Simulation summary

With DD-RSH-CAM, we obtain for an As-for-Cd substitution (As_{Cd}) in Mg₃CdTe₄ (P4̄3m, No. 215) (ordered phase of the alloy) a closest arsenic–tellurium distance, charge state -2 of 2.65 angstrom, a displacement of As from the lattice site in charge state -2 of 2.00 angstrom, a closest arsenic–magnesium distance, charge state -3 of 2.56 angstrom and a displacement of As from the lattice site in charge state -3 of 1.99 angstrom.